| Formula | Case | Method | Remark | E_vac(after adsorption) − E_vac(before adsorption) [eV] |
|---|---|---|---|---|
| AlCl3 on 1 ML F-capped Si(111) (one F atop each top Si) | coverage 0.87 × 10¹⁴ cm⁻², molecular state | r²SCAN+rVV10 | an idealized termination | 0.73 |